Formula & Symmetry & Case & Functional & Remark & Result \\
\hline
Sn5S2Se8 & C2/m & sheet, 2 layers & rev-vdW-DF2 & - & CBM depth below vacuum 5.6 eV \\
Y2IrRh & Fm-3m & gold-on-iridium substitution (Au_Ir), 1/8 substitution & vdW-DF2 & - & mean density of states in a window of roughly ±0.4 eV centred on EF 0.487 states/eV per atom \\
PdNi3 & R-3m & (11-20) surface, 7.7 Å film & vdW-DF2 & - & mean density of states in a window of roughly ±0.2 eV centred on EF 1.622 states/eV per atom; spin polarization near the Fermi level -72.50 %; largest local magnetic moment (spin contribution) 0.781 μB \\
VSe2 & - & As substituting for Se in a sheet, 1 in 24 & r²SCAN & - & total spin magnetic moment of the cell 13 μB; largest local magnetic moment (spin contribution) 1.170 μB \\
(010) B19′ TiPd surface & - & 6.8 Å thick layer & HSE & - & theoretical electronic band gap 0.0 eV \\
delta-Pd2Al3 & - & rhodium-on-aluminum substitution (Rh_Al) (6-fold site), 1/27 substitution & HSE & - & mean density of states in a window of roughly ±0.4 eV centred on EF 0.263 states/eV per atom \\
B2 RuAl & Pm-3m & As substituting for Ru, 6.25% As & HSE & - & mean density of states in a window of roughly ±0.4 eV centred on EF 0.392 states/eV per atom \\
In3AlP2As2 & Fmm2 & - & SevenNet-0 (machine-learned potential) & - & Voigt–Reuss–Hill shear modulus 24.52 GPa; VRH Young's modulus 64.13 GPa; isotropic Poisson ratio (VRH) 0.308; estimated Vickers hardness (empirical correlation) 3.702 GPa; longitudinal acoustic velocity (polycrystalline average) 4.375 km s⁻¹; isotropic aggregate VS 2.305 km s⁻¹ \\
AuCu2SiS4 & I-42m & (100) surface, 10.7 Å film & r2SCAN+SOC & - & mean density of states in a window of roughly ±0.2 eV centred on EF 0.603 states/eV per atom \\
V2GaC MAX phase & - & gold-on-vanadium substitution (Au_V), 1/16 substitution & GGA-PBEsol & - & mean density of states in a window of roughly ±0.4 eV centred on EF 0.596 states/eV per atom \\
(010) TiAlV2C4 surface & C2/m & 5.9 Å thick layer & HSEsol & - & E_vac − EF 4.3 eV \\
Sn2GeBr6 & P-31m & - & r2SCAN+rVV10 & - & mean atomic volume 32 Å³/atom \\
BeV2O6 & C2 & neutral O vacancy (site 1 of 3), 36-atom cell, from the pure elements & r2SCAN+D3(BJ)-ATM & doubtful: it includes the strain energy of another functional's geometry & energy of formation 3.5 eV \\
CsIF6 & R-3 & - & HISS & - & electron effective mass 2.26 m0 \\
Ag2GeTe3 & Cmc21 & (110) surface, 19.8 Å film & PBEsol+D3(BJ) & doubtful: it includes the strain energy of another functional's geometry & surface energy per unit area 0.5 J/m2 \\
BaSrCa2Pt & P4/mmm & neutral Ca-on-Ba antisite, 30-atom cell & rev-vdW-DF2 & - & mean density of states in a window of roughly ±0.4 eV centred on EF 0.778 states/eV per atom \\